Computed values

| crystal | space group | system | theory | result |
|---|---|---|---|---|
| YScCu2Ge2 | P3m1 | - | SevenNet-l3i5 (machine-learned potential) | lowest optical phonon at the zone centre (negative if imaginary) 77.73 cm⁻¹ |
| chalcopyrite beryllium silicon nitride | I-42d | (110) plane strained biaxially by +2% | PBEsol | lowest optical phonon at the zone centre (negative if imaginary) 427.6 cm⁻¹; mean lattice thermal conductivity at 300 K 134.3 W/(m K); lattice thermal conductivity across the c axis at 300 K 126.1 W/(m K); lattice thermal conductivity along the c axis at 300 K 150.8 W/(m K); mean lattice thermal conductivity at 300 K with a single isotope of each element 139.7 W/(m K) |
| cubic Lu3 Mg1 O1 | Pm-3m | (111) in-plane biaxial strain of +3%, no out-of-plane cell relaxation | PET-OMAD-S (machine-learned potential) | lowest optical phonon at the zone centre (negative if imaginary) 87.28 cm⁻¹ |
| tetragonal Ag1 Ni1 Te1 | P4/nmm | - | HSE06 | lowest optical phonon at the zone centre (negative if imaginary) 60.66 cm⁻¹ |
| tetragonal Ba3 Lu2 S6 | I4/mmm | - | PBEsol | lowest optical phonon at the zone centre (negative if imaginary) 30.73 cm⁻¹; mean electronic relative permittivity 5.587; long-wavelength refractive index (mean over directions) 2.364 |
| tetragonal As4 In5 Sb1 | I-4m2 | +2.4% [001] uniaxial strain | PBEsol | lowest optical phonon at the zone centre (negative if imaginary) 34.86 cm⁻¹ |
| NiPd2In3 | P-3m1 | on the lattice of Pd2PtIn3 | r²SCAN | lowest optical phonon at the zone centre (negative if imaginary) 44.09 cm⁻¹ |
| trigonal Br3 Cs2 K1 | P-3m1 | - | PBEsol | lowest optical phonon at the zone centre (negative if imaginary) 38.75 cm⁻¹; mean electronic relative permittivity 2.661; long-wavelength refractive index (mean over directions) 1.631; birefringence (extraordinary less ordinary index) 0.008 |
| LaAu5F8 | I-4m2 | on the lattice of LaAg5F8 | r²SCAN | lowest optical phonon at the zone centre (negative if imaginary) -150.5 cm⁻¹ |
| orthorhombic Mg1 Ta1 Zr1 | Cmme | - | r²SCAN | lowest optical phonon at the zone centre (negative if imaginary) 38.17 cm⁻¹ |
| LiCuInAlTe4 | I-4 | +2% uniaxial strain along [110] | r²SCAN | lowest optical phonon at the zone centre (negative if imaginary) 52.04 cm⁻¹; mean electronic relative permittivity 7.737; long-wavelength refractive index (mean over directions) 2.781 |
| VPdNi2Ge2 | P4mm | at 15 GPa | PET-OMAD-S (machine-learned potential) | lowest optical phonon at the zone centre (negative if imaginary) 97.41 cm⁻¹ |